Calculated properties

formula  symmetry  system  method  remark  result
ordered Sn0.5Ge0.25Si0.25  P3m1, trigonal  +1.5% (11-20) biaxial strain  GFN1-xTB (tight binding)  -  energy relative to the unstrained structure 3.031 meV/atom; avg. in-plane stress (+ = tension) 1.168 GPa
SrInClBr2  P21/m  +1.2% biaxial strain in the (001) plane  DFT-PBEsol  -  energy relative to the unstrained structure 0.692 meV/atom; avg. in-plane stress (+ = tension) 0.281 GPa
SnS2 (stannic sulfide)  R-3m, rhombohedral  -1.6% (0001) biaxial strain  r2SCAN+D3(BJ)  -  energy relative to the unstrained structure 6.233 meV/atom; avg. in-plane stress (+ = tension) -2.787 GPa
SiSn  R-3m  +1% uniaxial strain along [0001], other dimensions held  MACE-MPA-0 (machine-learned potential)  -  energy relative to the unstrained structure 1.037 meV/atom; applied uniaxial stress (σ > 0 for tension) 1.218 GPa
SnCuLiMgS4  I-4, tetragonal  (001) plane strained biaxially by +3%, remaining dimensions unchanged  SevenNet-l3i5 (machine-learned potential)  -  energy relative to the unstrained structure 11.57 meV/atom; avg. in-plane stress (+ = tension) 2.654 GPa
ZrGeO4 (zirconium orthogermanate)  Cmmm, orthorhombic  +1.5% (001) biaxial strain  DFT-PBEsol  -  energy relative to the unstrained structure 5.189 meV/atom; avg. in-plane stress (+ = tension) 5.223 GPa
Al2B6N5P3  P3m1, trigonal  -3% (0001) biaxial strain  PET-OMAD-S (machine-learned potential)  -  energy relative to the unstrained structure 24.52 meV/atom; avg. in-plane stress (+ = tension) -14.47 GPa
NiLaO4  P-1, triclinic  +1% strain applied along the [001] axis  PET-OMat-S (machine-learned potential)  -  energy relative to the unstrained structure 0.373 meV/atom; applied uniaxial stress (σ > 0 for tension) 0.855 GPa
Zr3N4 (trizirconium tetranitride)  R-3m, rhombohedral  +0.8% (0001) biaxial strain  DFT-r2SCAN  -  energy relative to the unstrained structure 2.155 meV/atom; avg. in-plane stress (+ = tension) 3.671 GPa
Hg2Cd5S6Se  Imm2, orthorhombic  -1% strain applied along the [100] axis  Stillinger-Weber (force field)  -  energy relative to the unstrained structure 0.723 meV/atom; applied uniaxial stress (σ > 0 for tension) -0.940 GPa
sinoite (disilicon dinitride oxide)  -  +0.8% (100) biaxial strain  DFT-PBEsol  -  energy relative to the unstrained structure 1.329 meV/atom; avg. in-plane stress (+ = tension) 2.229 GPa
Al3NAs2  I-4m2, tetragonal  +4.5% (001) biaxial strain  DFT (LDA)  -  energy relative to the unstrained structure 29.87 meV/atom; avg. in-plane stress (+ = tension) 6.133 GPa
AlSb (aluminium antimonide)  P42/mnm, tetragonal  -1.5% strain applied along the [110] axis  DFT-PBEsol  -  energy relative to the unstrained structure 1.006 meV/atom; applied uniaxial stress (σ > 0 for tension) -0.666 GPa
In3Al2P2Sb3  R3m  +3% biaxial strain in the (0001) plane, other dimensions held  DFT-PBEsol  -  energy relative to the unstrained structure 19.63 meV/atom; avg. in-plane stress (+ = tension) 3.427 GPa
MgAg2GeSe4  I-4  -0.8% uniaxial strain along [100]  r2SCAN+D3(BJ)-ATM  -  energy relative to the unstrained structure 0.127 meV/atom; applied uniaxial stress (σ > 0 for tension) -0.200 GPa
Pt2Cu5Ni  I4/mmm  -1% biaxial strain in the (100) plane  DFT-r2SCAN  -  energy relative to the unstrained structure 2.382 meV/atom; avg. in-plane stress (+ = tension) -3.100 GPa
AgAlO2  Pna21  +4.5% uniaxial strain along [001]  DFT-PBEsol  -  energy relative to the unstrained structure 10.28 meV/atom; applied uniaxial stress (σ > 0 for tension) 6.103 GPa
Ge3Si6C  Cm, monoclinic  -3% strain applied along the [001] axis  MACE-MPA-0 (machine-learned potential)  -  energy relative to the unstrained structure 7.869 meV/atom; applied uniaxial stress (σ > 0 for tension) -4.449 GPa
SiC (carborundum)  Cmmm, orthorhombic  shear strain of +6.75% between the [010] and [100] directions  PBEsol+D3  -  energy relative to the unstrained structure 2.332 meV/atom; σ_shear 0.828 GPa
ordered Na0.5Li1.5BF5  C2/m, monoclinic  +0.5% (001) biaxial strain  PET-OMat-S (machine-learned potential)  -  energy relative to the unstrained structure 0.155 meV/atom; avg. in-plane stress (+ = tension) 0.423 GPa
ordered Cd0.2Zn0.8Se0.2Te0.8  R3m, rhombohedral  -2.4% (10-10) biaxial strain  PET-MAD-S 1.6 (machine-learned potential)  -  energy relative to the unstrained structure 9.156 meV/atom; avg. in-plane stress (+ = tension) -2.158 GPa
In4NP3  R3m, rhombohedral  (0001) plane strained biaxially by +3%, remaining dimensions unchanged  DFT-HSE06  -  energy relative to the unstrained structure 21.53 meV/atom; avg. in-plane stress (+ = tension) 4.687 GPa
cubic caesium potassium antimonide  -  -3% (001) biaxial strain  BEEF-vdW  -  energy relative to the unstrained structure 4.977 meV/atom; avg. in-plane stress (+ = tension) -0.616 GPa
ordered In0.5Ga0.5P0.5Sb0.5  Pmm2, orthorhombic  (100) plane strained biaxially by +3%, remaining dimensions unchanged  WC  -  energy relative to the unstrained structure 20.40 meV/atom; avg. in-plane stress (+ = tension) 3.728 GPa
scheelite calcium wolframate  -  shear strain of +1.5% between the [001] and [110] directions  DFT-PBEsol  -  energy relative to the unstrained structure 0.263 meV/atom; σ_shear 0.440 GPa
tetragonal tungstia  P4/ncc, tetragonal  +2% (001) biaxial strain  DFT-r2SCAN  -  energy relative to the unstrained structure 5.421 meV/atom
ordered Cs0.5Rb2.5AuBr2  C2/m, monoclinic  -1% (001) biaxial strain  BEEF-vdW  -  energy relative to the unstrained structure 0.503 meV/atom; avg. in-plane stress (+ = tension) -0.151 GPa
Au2MgCa  P4/mmm, tetragonal  shear strain of +3.6% between the [100] and [001] directions  PET-MAD-S 1.6 (machine-learned potential)  -  energy relative to the unstrained structure 2.619 meV/atom; σ_shear 1.133 GPa
GeBi4Te7  P-3m1  -0.8% uniaxial strain along [11-20]  GFN1-xTB (tight binding)  -  energy relative to the unstrained structure 0.208 meV/atom; applied uniaxial stress (σ > 0 for tension) -0.321 GPa
SrAlGaB2O7  R3  +3% biaxial strain in the (0001) plane  optPBE-vdW  -  energy relative to the unstrained structure 14.00 meV/atom; avg. in-plane stress (+ = tension) 5.246 GPa
SnIrTe  P21/c, monoclinic  -3% (001) biaxial strain  DFT-r2SCAN  doubtful: two programs disagree under PBEsol  energy relative to the unstrained structure 36.29 meV/atom
CoCs2S2F  P-3m1, trigonal  +2.25% strain applied along the [0001] axis  DFT (LDA)  -  energy relative to the unstrained structure 3.174 meV/atom; applied uniaxial stress (σ > 0 for tension) 2.209 GPa